Computed values

When Co1 Ir1 Nb10 [C2/m] is calculated with HSE06 (remark: doubtful: the cell and its end members may not have kept one structure), the enthalpy of mixing ΔH_mix from the Cmmm end members Nb₅Ir and Nb₅Co is -1.024 meV/atom.